First-principles data

ωB97X-D3(BJ) gives the encounter complex for gas-phase conversion of MoI₄ and Al(CH₃)₃ into Mo(CH₃)I₃ and Al(CH₃)₂I by ligand exchange (2S+1 = 3) a Al-I distance (bond that the reaction forms) of 2.92 Å and a Al-I Mayer bond order (bond that the reaction forms) of 0.24. ωB97X-D3(BJ) gives an intermediate in the gas-phase ligand-exchange reaction HfI₄ + Al(CH₃)₂Cl → HfClI₃ + Al(CH₃)₂I (spin multiplicity 1, containing both the breaking and the forming bonds) a Al-I distance (bond that the reaction forms) of 2.66 Å and a Al-I Mayer bond order (bond that the reaction forms) of 0.55. ωB97X-D3(BJ) gives the reactant complex of the gas-phase ligand exchange MoO2I2 + AlH(CH3)2 → MoH(O)2I + Al(CH3)2I (singlet) a Al-I distance (bond that the reaction forms) of 4.04 Å and a Al-I Mayer bond order (bond that the reaction forms) of 0.00. ωB97X-D3(BJ) gives the encounter complex for gas-phase conversion of NbI₅ and AlH(CH₃)₂ into NbHI₄ and Al(CH₃)₂I by ligand exchange (S = 0) a Al-I distance (bond that the reaction forms) of 2.84 Å and a Al-I Mayer bond order (bond that the reaction forms) of 0.34.